- Sc2NiAs in Amm2, -3% biaxial strain in the (001) plane, other dimensions held: DFT-HSE06 (remark: without LO-TO splitting) top zone-centre optical mode 298 cm^-1
- MgIn2SeS3 in P1: DFT-r2SCAN (remark: without LO-TO splitting) top zone-centre optical mode 344 cm^-1
- AlPSe4 in I-4: DFT-PBEsol (remark: without LO-TO splitting) top zone-centre optical mode 423 cm^-1
- TaTiMo2Si4 in Pm: PET-MAD-S 1.6 (machine-learned potential) (remark: without LO-TO splitting) top zone-centre optical mode 464 cm^-1